Calculated properties

IrRhCu6 in P-6m2, +1.6% biaxial strain in the (0001) plane by PBEsol → volume per atom 12.3 Å3/atom
corundum-type In₂S₃, under biaxial strain of +2.4% in the (0001) plane by BLYP → lowest q = 0 optical phonon frequency ν_opt (minus sign if imaginary) 48.69 cm-1